We ran DFT-r2SCAN on Au4Ga2Sn [Cmmm] and found that its CIE L* is 89, its a* (CIELAB colour) is 2, its b* value is 2 and its chroma (C*_ab) is 2.
We ran DFT-r2SCAN on Y₃RuGa [Fmmm] and found that its CIE L* is 77, its a* (CIELAB colour) is 0.00, its b* value is 2 and its chroma (C*_ab) is 2.
We ran DFT-r2SCAN on Ta₃V₃Rh₂ [R32] and found that its CIE L* is 87, its a* (CIELAB colour) is -2, its b* value is 5 and its chroma (C*_ab) is 6.
We ran DFT-r2SCAN on Sc₆BiAs₂Te₃ [C2/m] and found that its CIE L* is 65, its a* (CIELAB colour) is -1, its b* value is -1 and its chroma (C*_ab) is 1.
When MoRh5Pt2 [Pbam] is calculated with DFT-r2SCAN, the CIE L* is 90, the a* (CIELAB colour) is 0.00, the b* value is 1 and the chroma (C*_ab) is 1.
When ZrGaGe [Cmcm] is calculated with DFT-r2SCAN, the CIE L* is 78, the a* (CIELAB colour) is -3, the b* value is -3 and the chroma (C*_ab) is 4.
We ran DFT-r2SCAN on K (potassium) [Im-3m] and found that its CIE L* is 97, its a* (CIELAB colour) is 0.00, its b* value is 2 and its chroma (C*_ab) is 2.
When YAuGa₂ [Cmcm] is calculated with DFT-r2SCAN, the CIE L* is 80, the a* (CIELAB colour) is -1, the b* value is 0.00 and the chroma (C*_ab) is 1.
We ran DFT-r2SCAN on ScCoNiSi2 [I-4m2] and found that its CIE L* is 70, its a* (CIELAB colour) is 7, its b* value is 0.00 and its chroma (C*_ab) is 7.
When La₃Mg₂Ga [P-3m1] is calculated with DFT-r2SCAN, the CIE L* is 82, the a* (CIELAB colour) is -4, the b* value is 2 and the chroma (C*_ab) is 5.
We ran DFT-r2SCAN on Er₂FeSi₂ [C2/m] and found that its CIE L* is 74, its a* (CIELAB colour) is 2, its b* value is 3 and its chroma (C*_ab) is 4.
We ran DFT-r2SCAN on Rh₂ZnAl [Fm-3m] and found that its CIE L* is 76, its a* (CIELAB colour) is 1, its b* value is -1 and its chroma (C*_ab) is 1.
When YRh2B2 [Fddd] is calculated with DFT-r2SCAN, the CIE L* is 71, the a* (CIELAB colour) is 0.00, the b* value is -5 and the chroma (C*_ab) is 5.
We ran DFT-r2SCAN on Y₃Au₇Sn₃ [P6₃/m] and found that its CIE L* is 79, its a* (CIELAB colour) is 1, its b* value is 1 and its chroma (C*_ab) is 2.
We ran DFT-r2SCAN on CaPtGe2 [Immm] and found that its CIE L* is 75, its a* (CIELAB colour) is 0.00, its b* value is 4 and its chroma (C*_ab) is 4.
When Y3Ir2Au [P4/mmm] is calculated with DFT-r2SCAN, the CIE L* is 74, the a* (CIELAB colour) is 8, the b* value is 16 and the chroma (C*_ab) is 18.
We ran DFT-r2SCAN on Ti₃NiC [Cmcm] and found that its CIE L* is 74, its a* (CIELAB colour) is 6, its b* value is 3 and its chroma (C*_ab) is 7.
We ran DFT-r2SCAN on TiZnSn [Amm2] and found that its CIE L* is 77, its a* (CIELAB colour) is -2, its b* value is 3 and its chroma (C*_ab) is 4.
When Ti₂MoGa [P4/mmm] is calculated with DFT-r2SCAN, the CIE L* is 79, the a* (CIELAB colour) is 0.00, the b* value is -1 and the chroma (C*_ab) is 1.
When Y₄Rh₇Bi₆ [Im-3m] is calculated with DFT-r2SCAN, the CIE L* is 75, the a* (CIELAB colour) is 2, the b* value is 2 and the chroma (C*_ab) is 3.
When La₃RhPd₂Sn₃ [P-62m] is calculated with DFT-r2SCAN, the CIE L* is 75, the a* (CIELAB colour) is 1, the b* value is 1 and the chroma (C*_ab) is 2.
We ran DFT-r2SCAN on MgNi₅Al₆ [Cmmm] and found that its CIE L* is 77, its a* (CIELAB colour) is -1, its b* value is -2 and its chroma (C*_ab) is 2.
When SrCuZn₃ [Cmcm] is calculated with DFT-r2SCAN, the CIE L* is 89, the a* (CIELAB colour) is -1, the b* value is 1 and the chroma (C*_ab) is 1.
When La₄PdPTe₂ [P2/m] is calculated with r²SCAN+rVV10, the CIE L* is 63, the a* (CIELAB colour) is -6, the b* value is 3 and the chroma (C*_ab) is 7.
We ran DFT-r2SCAN on Sc6IrAs2 [P-62m] and found that its CIE L* is 69, its a* (CIELAB colour) is 8, its b* value is 9 and its chroma (C*_ab) is 12.
We ran DFT-r2SCAN on Y₂Pd₂Sn [P4/mbm] and found that its CIE L* is 75, its a* (CIELAB colour) is 1, its b* value is 0.00 and its chroma (C*_ab) is 2.
When Sc₃Ga₂Al [P4/mmm] is calculated with DFT-r2SCAN, the CIE L* is 81, the a* (CIELAB colour) is 0.00, the b* value is 2 and the chroma (C*_ab) is 2.
We ran DFT-r2SCAN on La2Ni4PtAs3 [P-4m2] and found that its CIE L* is 74, its a* (CIELAB colour) is 1, its b* value is 4 and its chroma (C*_ab) is 5.
When Ca₂La₄As₃N₂ [I4/mmm] is calculated with r²SCAN+rVV10, the CIE L* is 62, the a* (CIELAB colour) is 2, the b* value is -5 and the chroma (C*_ab) is 6.
When CaAu₃Al₃ [P2₁/m] is calculated with DFT-r2SCAN, the CIE L* is 83, the a* (CIELAB colour) is 1, the b* value is 6 and the chroma (C*_ab) is 6.
We ran DFT-r2SCAN on MgRhAgIn [F-43m] and found that its CIE L* is 75, its a* (CIELAB colour) is 4, its b* value is 19 and its chroma (C*_ab) is 19.
We ran DFT-r2SCAN on CaZn2Al5 [Immm] and found that its CIE L* is 87, its a* (CIELAB colour) is -2, its b* value is -3 and its chroma (C*_ab) is 4.